DFT results

| compound | case | theory | remark | ¹¹⁵In nuclear quadrupole coupling constant (C_Q) [MHz] |
|---|---|---|---|---|
| amorphous InGaZnO4 of low density (5.24 g/cm³) | In atom (bonded to 6 O at 2.05 to 2.56 Å), defect-free, quenched sample 5 | HSE06 on r²SCAN geometries | such values missed their lab check, which had only other elements; a learned potential made the glass | -261 |